Simulation summary

| Compound | System | Method | Remark | Result |
|---|---|---|---|---|
| anti-aligned MgCl2 bilayer in the AbC AcB registry | site letters run upward through the stack, cations lowercase and anions uppercase | r2SCAN+rVV10 | - | spacing of the atomic planes bounding the van der Waals gap 3.127 Å; rigid-layer shear (C) mode frequency 20.0 1/cm; out-of-plane rigid-layer mode frequency 42.1 1/cm |
| AbC AbC-stacked parallel bilayer of CdI2-structured ZnBr2 on HfSe2 | stacking notation starts at the bottom, capitals mark anions, common in-plane lattice imposed on the layers | rev-vdW-DF2 | not checked against measurements; sensitive to the choice of valence shells | spacing of the atomic planes bounding the van der Waals gap 3.143 Å |